Calculated properties

r2SCAN gives B diffusion along the coincidence interface of Rh(111) with β-Si3N4(0001) (matched at 25:3 surface cells, rotated by 30°, Si3N4 strained by 2% and 2%) (remark: this method missed its lab check; an idealized interface) a segregation energy relative to the most stable site in bulk Rh (negative = favourable) of -0.88 eV.